Calculated properties

With DFT-HSE06, we obtain for tetragonal AuInGa₂ in P4/mmm, no. 123 (at the lattice parameters of AuInSn₂) a theoretical E_gap of 0.00 eV.
With WC, we obtain for tetragonal NbZrGe₂As₂ in P4mm, no. 99 an average volume per atom of 17.6 A^3/atom.
Calculations on HfZrRh6 in P4/mmm (on the lattice of HfNbRh6) with DFT-PBEsol yield a resistivity ρ at 300 K of 10.4 uOhm cm.
Calculations on rhombohedral ordered Ga₀.₅Al₀.₅N in R3m, no. 160 (biaxial ε∥ = +1%, (0001) plane) with DFT-PBEsol (remark: without LO-TO splitting) yield a highest-frequency Γ mode without LO–TO splitting of 700 cm^-1.